Simulation summary

gas-phase dissociative ionization e⁻ + Mo(iPr)Cl5 → Mo(iPr)Cl4⁺ (rearranged) + Cl + 2 e⁻ / r2SCAN-D4//ωB97X-D3(BJ) (remark: not checked against measurements) / 0 K thermochemical threshold energy: 9.35 eV
gas-phase dissociative ionization e⁻ + Ti(MeCp)Br3 → Ti(MeCp)Br2 + Br⁺ + 2 e⁻ / B2GP-PLYP-D3(BJ)//ωB97X-D3(BJ) (remark: not checked against measurements) / 0 K thermochemical threshold energy: 15.03 eV
gas-phase ion-pair formation e⁻ + AlMe2(NEtMe) → AlMe2⁻ + NEtMe⁺ (rearranged) + e⁻ / ωB97M-V//ωB97X-D3(BJ) (remark: not checked against measurements) / 0 K thermochemical threshold energy: 8.38 eV
the gas-phase dissociative ionization e⁻ + LaEtCl2 → LaCl2⁺ + C2H5 + 2 e⁻ / B2GP-PLYP-D3(BJ)//ωB97X-D3(BJ) (remark: not checked against measurements) / 0 K thermochemical threshold energy: 8.61 eV
gas-phase dissociative electron attachment e⁻ + Rh(NMe2) → Rh + NMe2⁻ / B2GP-PLYP-D3(BJ)//ωB97X-D3(BJ) (remark: not checked against measurements; a ground state's spin is unsure; an atom's spin-orbit lowering may be too small) / 0 K thermochemical threshold energy: 1.74 eV
electron-impact fragmentation of HOCO gas into the positive ion CO⁺ and the negative ion OH⁻, parent molecule: hydroxyformyl radical / CCSD(T)//ωB97X-D3(BJ) (remark: not checked against measurements) / 0 K thermochemical threshold energy: 13.17 eV
gas-phase dissociative electron attachment e⁻ + HfCl3(OMe) → HfCl3 + OCH3⁻ / PBE0-D3(BJ)//ωB97X-D3(BJ) (remark: not checked against measurements) / 0 K thermochemical threshold energy: 3.80 eV
gas-phase dissociative electron attachment e⁻ + InH2(OEt) → InH2 + OEt⁻ / r2SCAN-D4//ωB97X-D3(BJ) (remark: not checked against measurements) / 0 K thermochemical threshold energy: 1.61 eV
Cl-atom loss on electron ionization of gaseous TaCl2(OH) (products: TaCl(OH)⁺ + Cl + 2 e⁻) / PBE0-D3(BJ)//ωB97X-D3(BJ) (remark: not checked against measurements; a ground state's spin is unsure) / 0 K thermochemical threshold energy: 12.09 eV
gas-phase dissociative ionization e⁻ + α-terpinene → C10H15⁺ (SMILES C[C](C)C1=CC=C(C)CC1) + H + 2 e⁻, parent molecule: 1-isopropyl-4-methyl-1,3-cyclohexadiene / ωB97M-V//ωB97X-D3(BJ) / 0 K thermochemical threshold energy: 9.36 eV
gas-phase dissociative electron attachment e⁻ + SnEt2Cl → SnEt2⁻ + Cl / B2GP-PLYP-D3(BJ)//ωB97X-D3(BJ) (remark: not checked against measurements) / 0 K thermochemical threshold energy: 2.24 eV
gas-phase ion-pair formation e⁻ + Ru(CO)3(NCMe) → Ru(CO)2(NCMe)⁻ + CO⁺ + e⁻, NCMe: acetonitrile / r2SCAN-D4//ωB97X-D3(BJ) (remark: not checked against measurements) / 0 K thermochemical threshold energy: 14.61 eV
gas-phase dissociative ionization e⁻ + (SiMeCl2)2 → CH3SiCl2SiCl2CH2 + H⁺ + 2 e⁻, parent molecule: 1,1,2,2-tetrachloro-1,2-dimethyldisilane / CCSD(T)//ωB97X-D3(BJ) (remark: not checked against measurements) / 0 K thermochemical threshold energy: 17.93 eV
electron-induced gas-phase heterolysis of La(CF3)2 to La(CF3)⁺ and CF3⁻ with rearrangement of the cation / PBE0-D3(BJ)//ωB97X-D3(BJ) (remark: not checked against measurements; the neutral has a lower form) / 0 K thermochemical threshold energy: 5.30 eV
the gas-phase dissociative ionization e⁻ + V(O)H → VO⁺ + H + 2 e⁻ / CCSD(T)//ωB97X-D3(BJ) (remark: not checked against measurements; some of this molecule's thresholds have a large triples correction) / 0 K thermochemical threshold energy: 9.79 eV
gas-phase dissociative electron attachment e⁻ + AlMe2(NHtBu) → AlMe(NHtBu)⁻ + CH3 / PBE0-D3(BJ)//ωB97X-D3(BJ) (remark: not checked against measurements) / 0 K thermochemical threshold energy: 2.51 eV
gas-phase ion-pair formation e⁻ + SiMe2F2 → SiMeF2⁺ + CH3⁻ + e⁻ / B2GP-PLYP-D3(BJ)//ωB97X-D3(BJ) (remark: not checked against measurements) / 0 K thermochemical threshold energy: 11.78 eV
electron-induced dipolar dissociation of gaseous AsClBr into Cl⁻ and AsBr⁺ / ωB97M-V//ωB97X-D3(BJ) (remark: not checked against measurements) / 0 K thermochemical threshold energy: 8.26 eV
the gas-phase dissociative ionization e⁻ + RhMe → Rh + CH3⁺ + 2 e⁻ / PBE0-D3(BJ)//ωB97X-D3(BJ) (remark: not checked against measurements; a ground state's spin is unsure; an atom's spin-orbit lowering may be too small) / 0 K thermochemical threshold energy: 12.32 eV
gas-phase DEA channel Zn(CF3)2 + e⁻ → Zn(CF3) + CF3⁻ / ωB97M-V//ωB97X-D3(BJ) (remark: not checked against measurements) / 0 K thermochemical threshold energy: 1.27 eV
dissociation of an isolated TeHF molecule into TeH and F⁻ upon capture of a free electron / r2SCAN-D4//ωB97X-D3(BJ) (remark: not checked against measurements) / 0 K thermochemical threshold energy: 0.07 eV
gas-phase electron-impact dissociative ionization WSF3 + e⁻ → F⁺ + WSF2 + 2e⁻ / CCSD(T)//ωB97X-D3(BJ) (remark: not checked against measurements; some of this molecule's thresholds have a large triples correction) / 0 K thermochemical threshold energy: 22.09 eV
the gas-phase dissociative electron attachment e⁻ + MoH2Cl → MoHCl + H⁻ / B2GP-PLYP-D3(BJ)//ωB97X-D3(BJ) (remark: not checked against measurements) / 0 K thermochemical threshold energy: 1.89 eV
gas-phase dissociative electron attachment e⁻ + SiMe3F → SiMe3⁻ + F / r2SCAN-D4//ωB97X-D3(BJ) (remark: not checked against measurements) / 0 K thermochemical threshold energy: 6.03 eV
the gas-phase dissociative ionization e⁻ + SiFCl2I → SiCl2I⁺ + F + 2 e⁻ / r2SCAN-D4//ωB97X-D3(BJ) (remark: not checked against measurements) / 0 K thermochemical threshold energy: 13.98 eV
the gas-phase dissociative ionization e⁻ + WF5(NHtBu) → WF5⁺ + NHtBu + 2 e⁻ / ωB97M-V//ωB97X-D3(BJ) (remark: not checked against measurements) / 0 K thermochemical threshold energy: 12.32 eV
gas-phase DEA reaction CuCl2 + e⁻ → CuCl⁻ + Cl / r2SCAN-D4//ωB97X-D3(BJ) (remark: not checked against measurements; the double hybrid and the other functionals disagree) / 0 K thermochemical threshold energy: 1.64 eV
gas-phase dissociative ionization e⁻ + MgCp(SH) → Mg(SH) + Cp⁺ + 2 e⁻ / ωB97M-V//ωB97X-D3(BJ) (remark: not checked against measurements) / 0 K thermochemical threshold energy: 11.94 eV
the gas-phase ion-pair formation e⁻ + Al(OH2) → Al⁻ + H2O⁺ + e⁻ / r2SCAN-D4//ωB97X-D3(BJ) (remark: not checked against measurements; a structure keeps a stray imaginary mode; the neutral has a lower form) / 0 K thermochemical threshold energy: 12.13 eV
dissociation of an isolated InCl3(NH3) molecule into InCl2(NH3) and Cl⁻ upon capture of a free electron / ωB97M-V//ωB97X-D3(BJ) (remark: not checked against measurements) / 0 K thermochemical threshold energy: 0.44 eV
gas-phase dissociative ionization e⁻ + MoO2EtCl → Mo(O)EtCl⁺ + O + 2 e⁻ / CCSD(T)//ωB97X-D3(BJ) (remark: not checked against measurements; some of this molecule's thresholds have a large triples correction) / 0 K thermochemical threshold energy: 14.06 eV
gas-phase dissociative ionization e⁻ + NtBu → tBu⁺ + N + 2 e⁻, parent molecule: tert-butylnitrene / ωB97M-V//ωB97X-D3(BJ) (remark: not checked against measurements) / 0 K thermochemical threshold energy: 9.73 eV